When tetragonal Tl2InSbS4 (space group #121) is calculated with PBE (remark: doubtful: the cell and its end members may not have kept one structure), the ΔE_mix vs. I-43m Tl3SbS4 and I-43m In3SbS4 is 0.696 meV/atom.